DFT results

Compound & Symmetry & Case & Functional & Remark & Average electron effective mass [m₀] & experiment \\
\hline
O6 Pb2 Sn1 Ti1 & No. 225 & - & WC & - & 0.28 & - \\
Mo1 Se3 Te1 W1 & No. 156 & ε_[0001] = -1.6%, uniaxial & PBE+D3(BJ) & - & 0.48 & - \\
perovskite SrTaNO2 & I4/mcm & +4.5% biaxial strain in the (100) plane, other dimensions held & r2SCAN & - & 0.48 & - \\
O4 Si1 Zr1 & No. 4 & - & PBE & - & 1.28 & - \\
Ba1 Mn1 O3 & No. 160 & (0001) biaxial strain, ε = +4.5% & optB88-vdW & doubtful & 3.80 & - \\
SrPbTiSnO6 & P4mm & - & revTPSS & doubtful & 0.71 & - \\
Cl4 K2 Pd1 & No. 123 & - & r2SCAN & - & 1.08 & - \\
C2 Na1 O6 Y1 & No. 5 & ε_[100] = -0.8%, uniaxial & PBE & doubtful & 2.12 & - \\
Al2 Ga1 Lu1 O6 & No. 146 & - & PBE & - & 0.36 & - \\
BaCaTi2O6 & P4/mmm & +1.5% biaxial strain in the (001) plane & PBE & - & 0.58 & - \\
O5 Sn1 W1 & No. 107 & - & PBE & - & 1.00 & - \\
Cl4 Zr1 & No. 13 & - & r2SCAN+D3(BJ) & doubtful & 3.19 & - \\
Mg2 O6 Si1 Sn1 & No. 9 & constrained to the Mg$_2$GeSiO$_6$ lattice & AM05 & - & 0.39 & - \\
SnGe2O6 & C222 & - & PBEsol+D3(BJ) & - & 0.50 & - \\
24R-SiC & - & - & GFN1-xTB (tight binding) & - & 0.60 & SiC (phase not stated): electron mass 0.6 m_e \\
ordered Ga$_{0.75}$In$_{0.25}$N & No. 38 & - & revTPSS & - & 0.08 & - \\
Ga2 Ge1 Mg1 N4 & No. 82 & - & GLLB-SC & - & 0.22 & - \\
CdPbSeTe & P3m1 & - & PBE & - & 0.36 & - \\
Cs2LiScCl6 & R-3m & - & PBE & doubtful & 2.62 & - \\
SnSiO4 & I-4 & +1% biaxial strain in the (110) plane, other dimensions held & PBE+D3(BJ) & - & 0.61 & - \\
InGaMgO4 & R3m & +0.5% uniaxial strain along [0001] & PBEsol & - & 0.24 & - \\
orthorhombic Ag$_2$SO$_4$ & No. 70 & biaxially strained by -3% in the (100) plane, cell otherwise fixed & PBEsol & - & 0.48 & - \\
beta-MgCl$_2$ & No. 164 & - & r2SCAN & - & 0.38 & - \\
K2AuYCl6 & Fm-3m & - & PBEsol & - & 0.37 & - \\
Ba1 O8 P2 Sn1 & No. 12 & - & PBE & - & 0.69 & - \\
F12 Na4 Si1 Ti1 & No. 166 & - & PBEsol & doubtful & 7.47 & - \\
La1 Li1 O7 Sb2 & No. 119 & (001) biaxial strain, ε = -4.5% & SCAN & - & 0.31 & - \\
InAlZnO4 & R3m & - & PBE & - & 0.25 & - \\
F6 K5 Li1 & No. 164 & - & PBE & - & 0.57 & - \\
ordered MoS$_{1.5}$Se$_{0.5}$ & No. 164 & shear strain of +4.5% between the [1$\bar{1}$00] and [11$\bar{2}$0] directions & PBE+D3(BJ) & doubtful & 0.72 & - \\
Br1 N4 Si1 Y3 & No. 215 & - & PBE & doubtful & 1.99 & - \\
SbI3Cl8 & P-1 & +1% uniaxial strain along [100], other dimensions held & optB88-vdW & doubtful & 2.22 & - \\